Computed values

According to SevenNet-0 (machine-learned potential), ZrMo3N2 (#38) has a cell volume per atom of 13.4 Å³ per atom.
At the AM05 level, NaLiBe2Bi2 (#164) shows a cell volume per atom of 20.9 Å³ per atom.
According to r²SCAN, Ge5SSeTe3 (R3m) (remark: doubtful: two programs disagree under PBEsol) has a cell volume per atom of 33.6 Å³ per atom.
According to HSEsol, In2Al4Sb3As3 (P3m1) has a cell volume per atom of 27.1 Å³ per atom.